First-principles data

Task: estimate the PBE result for ordered Ga0.6Al0.4P0.4As0.6 in R3m.
Answer: energy of formation -0.45 eV/atom

Q: What does PBE give for La4ScIn3O12 in P-1 (remark: doubtful: it includes the strain energy of another functional's geometry)?
A: The energy of formation is -2.75 eV/atom.

Task: estimate the LDA result for MgZn2O3 in Cmc21.
Answer: energy of formation -2.01 eV/atom

Q: What does PET-OMAD-S (machine-learned potential) give for ZnSnPAs in R3m?
A: The energy of formation is -0.11 eV/atom.